crystal  system  method  remark  infrared intensity (per cell, field normal to the surface) [km/mol]
α-cristobalite SiO2(101) with 4.9 single silanols per nm²  band of the antisymmetric deformation of CH3 bonded to Si (6 modes per cell) at the reacting site before the step O-SiMe3* + ZnEt2 → O-ZnEt* + SiMe3Et (earlier: SiMe3(NMe2) binds at O-H and loses NMe2 as HNMe2), 1.6 nm² cell  r²SCAN+rVV10  not checked against measurements  9.0